When an O₂Si≡Si• centre near the SiO₂/Si(111) interface (1.4 Å into the amorphous SiO2 from interface 1, total charge 0, reaction: Si• + H2O → Si-OH + H) is calculated with LC-ωPBE (remark: one path at one site in one model; the bonds that change differ from those named; the released atom ends up bonded, not free; an end point may not be fully relaxed; the path dips below its end; only one step of a longer route, starting from an intermediate; not checked against measurements), the back-reaction barrier, Eb,rev is 0.79 eV.
We ran rev-vdW-DF2//r²SCAN+rVV10 on the etch step (*O)2SiF2 + HF(g) + NH3(g) → (*O)SiF3 + *OH + NH3(g) (HF breaking the Si-O back bond, with NH3 as the proton's relay; once the site has reacted with 2 HF) on dehydroxylated α-quartz SiO₂(0001) with siloxane bridges (cell area 1.44 nm²) (remark: r2SCAN+rVV10 missed its lab check on barriers; a barrierless path may exist; a higher saddle may lie on the way; the saddle covers only a later part of the step; the saddle covers only part of the step) and found that its activation energy of the reverse reaction starting from the adsorbed products is 0.08 eV.
When an O vacancy near the interface of amorphous SiO2 on β-Ga2O3(-201) (1.7 Å into the β-Ga2O3 from interface 1, total charge 0, reaction: the O vacancy + H2 → 2 H on its cations) is calculated with r²SCAN+rVV10 (remark: one path at one site in one model; not checked against measurements), the back-reaction barrier, Eb,rev is 1.94 eV.
We ran rev-vdW-DF2//r²SCAN+rVV10 on the reaction SiH2(NEt2)2 → SiH2(NEt2)* + NEt2* (dissociative adsorption) on bare β-Si3N4(0001) (cell area 1.50 nm²) (remark: r2SCAN+rVV10 missed its lab check on barriers; other bonds change too) and found that its energy barrier in the reverse direction is 4.16 eV.
When the etch step *In + *OH + HF(g) + HF(g) → *In-F + HF(g) + H2O(g) (HF turning OH into H2O, with a second HF as the proton's relay) on hydroxylated bixbyite In2O3(111), with 3.4 bridging OH per nm² (1.78 nm² cell) is calculated with r²SCAN+rVV10 (remark: not checked against measurements; a barrierless path may exist; a higher saddle may lie on the way; the saddle covers only a later part of the step; the saddle covers only part of the step; the saddle may be that of another motion), the activation energy of the reverse reaction starting from the adsorbed products is 0.07 eV.
We ran rev-vdW-DF2//r²SCAN+rVV10 on the etch step (*Ge)GeF3 + HCl(g) → *GeH + GeClF3(g) (HCl breaking the last Ge-Ge back bond; once the site has reacted with 2 HF) on (111) surface of germanium with every outermost atom terminated by a single hydrogen atom (cell area 1.25 nm²) (remark: r2SCAN+rVV10 missed its lab check on barriers; may include the relief of strain in an etched pit) and found that its activation energy of the reverse reaction starting from the adsorbed products is 1.23 eV.
When the etch step (*Si)SiH3 + *Si-H → *Si-*Si + SiH4(g) (SiH4 leaving, with a neighbour's H; once the site has reacted with 2 H2) on Si(110), with one H on each top Si atom (1.25 nm² cell) is calculated with HSE06-D3(BJ)//r²SCAN+rVV10 with a ωB97M-V cluster correction (remark: r2SCAN+rVV10 missed its lab check on barriers; a higher saddle may lie on the way; may include the relief of strain in an etched pit; the saddle covers only part of the step), the activation energy of the reverse reaction starting from the adsorbed products is 1.65 eV.